Calculated properties

Compound & Symmetry & Case & Method & Remark & Result & expt. \\
\hline
MgCd2Zn3O6 & C222, orthorhombic & +1% isotropic strain within the (010) plane & DFT-PBE & - & hole effective mass (harmonic mean over directions) 0.381 m_e; strain energy 0.634 meV/atom; avg. in-plane stress (+ = tension) 0.762 GPa & - \\
corundum-type indium oxide & R-3c, rhombohedral & +3.6% isotropic strain within the (0001) plane & LAK & doubtful & hole effective mass (harmonic mean over directions) 2.617 m_e & - \\
Mg2SnSiN4 & I-4 & - & PBEsol+D3(BJ) & - & hole effective mass (harmonic mean over directions) 1.054 m_e & - \\
bismuth telluride & R-3m, rhombohedral & - & PBE+D3(BJ) & doubtful: the gap is so narrow that the bands may be inverted & hole effective mass (harmonic mean over directions) 0.066 m_e & hole mass 0.21 m_e (300 K) \\
yttrium oxyselenide & P-3m1, trigonal & -1% strain applied along the [0001] axis & DFT-PBE & - & hole effective mass (harmonic mean over directions) 0.679 m_e; strain energy 0.887 meV/atom; stress along the uniaxial loading direction (positive for tension) -1.544 GPa & - \\
CuP2SbSe6 & C2, monoclinic & - & r2SCAN+rVV10 & - & hole effective mass (harmonic mean over directions) 0.639 m_e & - \\
hexagonal boron nitride & - & - & rev-vdW-DF2 & doubtful & hole effective mass (harmonic mean over directions) 0.966 m_e & - \\
YIn4N5 & I4/m & +1.5% biaxial strain in the (001) plane, other dimensions held & DFT-r2SCAN & - & hole effective mass (harmonic mean over directions) 0.570 m_e; strain energy 6.898 meV/atom; avg. in-plane stress (+ = tension) 5.780 GPa & - \\
KLaTi2O6 & P4/mmm, tetragonal & shear strain of +1.2% between the [100] and [001] directions & TPSS & doubtful & hole effective mass (harmonic mean over directions) 1.365 m_e & - \\
21R-silicon carbide & R3m, rhombohedral & +1% isotropic strain within the (0001) plane & RPBE & - & hole effective mass (harmonic mean over directions) 0.635 m_e & unstrained SiC (alpha, wurtzite, P63mc): hole mass 1 m_e (300 K) \\
Ga2B3N3P2 & Cm, monoclinic & under 15 GPa & GLLB-SC & - & hole effective mass (harmonic mean over directions) 0.398 m_e & - \\
PbSi2N4 & I-42d, tetragonal & - & DFT-PBE & doubtful & hole effective mass (harmonic mean over directions) 2.218 m_e & - \\
K2TaNbO6 & P4mm, tetragonal & +2% isotropic strain within the (001) plane & vdW-DF-C09 & doubtful & hole effective mass (harmonic mean over directions) 1.458 m_e; strain energy 13.36 meV/atom; avg. in-plane stress (+ = tension) 8.310 GPa & - \\
fluorite-type mercuric fluoride & - & under 2.5 GPa & PBEsol+SOC & - & hole effective mass (harmonic mean over directions) 2.128 m_e & - \\
tungsten triselenide & P4/ncc, tetragonal & -0.5% isotropic strain within the (001) plane & PBE+D3(BJ) & - & hole effective mass (harmonic mean over directions) 0.569 m_e; strain energy 0.596 meV/atom; avg. in-plane stress (+ = tension) -0.672 GPa & - \\
CdZnGa4O8 & F-43m, cubic & - & DFT-PBE & doubtful & hole effective mass (harmonic mean over directions) 2.099 m_e & - \\
Ga7As6Sb & I-4m2 & -1.6% biaxial strain in the (001) plane & DFT-PBEsol & doubtful: the gap is so narrow that the bands may be inverted & hole effective mass (harmonic mean over directions) 0.048 m_e & - \\
aluminum chloride & - & two-dimensional structure & DFT-r2SCAN & doubtful & hole effective mass (harmonic mean over directions) 1.924 m_e & - \\
titanium orthosilicate & P321, trigonal & - & DFT-PBEsol & - & hole effective mass (harmonic mean over directions) 1.577 m_e & - \\
K3Cl2Br & P-3m1, trigonal & +2% isotropic strain within the (0001) plane & LDA (VWN) & - & hole effective mass (harmonic mean over directions) 1.334 m_e & - \\
zinc metasilicate & Imm2, orthorhombic & - & DFT-PBEsol & - & hole effective mass (harmonic mean over directions) 0.973 m_e & - \\
CdHgBr4 & - & two-dimensional structure & DFT-PBE & doubtful & hole effective mass (harmonic mean over directions) 0.990 m_e & - \\
TiSi4C5 & R3m, rhombohedral & - & DFT-PBE & - & hole effective mass (harmonic mean over directions) 0.811 m_e & - \\
Sr4ZrTi3O12 & Pmmm & +1% biaxial strain in the (010) plane, other dimensions held & DFT-r2SCAN & doubtful & hole effective mass (harmonic mean over directions) 1.282 m_e & - \\
thallium fluoride & Fm-3m, cubic & - & DFT (LDA) & - & hole effective mass (harmonic mean over directions) 0.428 m_e & - \\
Ca2WMoO8 & C2, monoclinic & -3.6% [010] uniaxial strain, lateral dimensions fixed & DFT-PBE & - & hole effective mass (harmonic mean over directions) 3.323 m_e; strain energy 4.949 meV/atom; stress along the uniaxial loading direction (positive for tension) -2.692 GPa & - \\
BaSrHf2O6 & Fm-3m, cubic & - & PW91 & doubtful: the cell's symmetry or starting geometry may have kept it from a lower structure & hole effective mass (harmonic mean over directions) 1.245 m_e & - \\
alpha-quartz germanium dioxide & P3221, trigonal & +1% isotropic strain within the (10-10) plane & DFT-PBE & doubtful & hole effective mass (harmonic mean over directions) 5.069 m_e & - \\
Cs2NaAuCl6 & I4/mmm, tetragonal & - & DFT-PBEsol & doubtful & hole effective mass (harmonic mean over directions) 2.260 m_e & - \\
PbZnTe2 & P3m1, trigonal & - & PBE+D3 & - & hole effective mass (harmonic mean over directions) 0.446 m_e & - \\
PbB2SiO6 & R-3 & - & DFT-PBEsol & - & hole effective mass (harmonic mean over directions) 1.448 m_e & - \\
rock-salt PbSe & Fm-3m & +1.6% biaxial strain in the (001) plane & DFT-r2SCAN & - & hole effective mass (harmonic mean over directions) 0.149 m_e; strain energy 6.019 meV/atom; avg. in-plane stress (+ = tension) 1.995 GPa & unstrained PbSe (Fm-3m): hole mass 0.34 m_e (weighted average) \\